| compound | symmetry | theory | volume [Å³/atom] |
|---|---|---|---|
| monoclinic Al₃YSe₆ | C2/c | r2SCAN+rVV10 | 25 |
| Al6B | P-3m1 | r2SCAN meta-GGA | 15 |
| hexagonal Co₆WSi | P6̄m2 | r2SCAN meta-GGA | 11 |
| monoclinic InCu₃O₃ | C2/c | r2SCAN meta-GGA | 13 |
| triclinic Ti₂OSe₂ | P1̄ | r2SCAN+rVV10 | 18 |
| tetragonal VLa₆N | P4/nmm | r2SCAN meta-GGA | 31 |
| Hg2GeBi4 | Pm | r2SCAN+rVV10 | 31 |
| monoclinic Nb₃As₄ | Cm | r2SCAN+rVV10 | 18 |
| orthorhombic SnBiBa₃O₄ | Cmcm | r2SCAN meta-GGA | 22 |
| orthorhombic RuFeSi | Pnma | DFT (PBEsol) | 12 |
| monoclinic VBSeS₃ | C2/m | r2SCAN+rVV10 | 19 |
| triclinic SiN₂O₇ | P1̄ | r2SCAN+rVV10 | 12 |
| cubic Ir₇Mn | Fm3̄m | r2SCAN meta-GGA | 14 |
| CaCrSb | P4/nmm | r2SCANh | 25 |
| Bi3GaTe6 | P3m1 | r2SCAN+rVV10 | 34 |
| orthorhombic TaTi₂C₃ | Pnma | r2SCAN meta-GGA | 10 |
| monoclinic RuY₂O₇ | Cm | r2SCAN+rVV10 | 14 |
| orthorhombic AlBeBO₄ | Pnma | r2SCAN meta-GGA | 7 |
| triclinic Ru₃TiO₆ | P1 | r2SCAN+U | 10 |
| tetragonal NaRbO | P4/nmm | r2SCAN meta-GGA | 18 |
| Bi3ZrIr4O14 | R-3m | r2SCAN meta-GGA | 12 |
| cubic SnFe₆La₁₂ | Im3̄ | r2SCAN meta-GGA | 29 |
| NaSrGeNbO6 | R3 | r2SCAN meta-GGA | 11 |
| monoclinic Au₂SbI | C2/m | r2SCAN meta-GGA | 31 |